Simulation summary

Q: What does HSE06 give for aluminum adatom on a single layer of InSe in vacuum, with no substrate (remark: the same atoms are lower as another defect; such sites, shapes and spins missed their lab check)?
A: The height of the Al atom above the sheet's outer atomic plane (charge +1) is 1.87 Å, the Bader charge of the Al atom (charge +1) is 0.79 e, the net spin moment (charge -1) is 0.0 μB, the distance from the Al atom to its nearest neighbour, Se (charge -1) is 2.60 Å, the height of the Al atom above the sheet's outer atomic plane (charge -1) is 1.92 Å and the Bader charge of the Al atom (charge -1) is 0.79 e.

Task: estimate the HSE06 result for Al adatom on freestanding monolayer 1T-ZrS2 (remark: such sites, shapes and spins missed their lab check).
Answer: height of the Al atom above the sheet's outer atomic plane (charge +1) 1.67 Å and Bader charge of the Al atom (charge +1) 1.02 e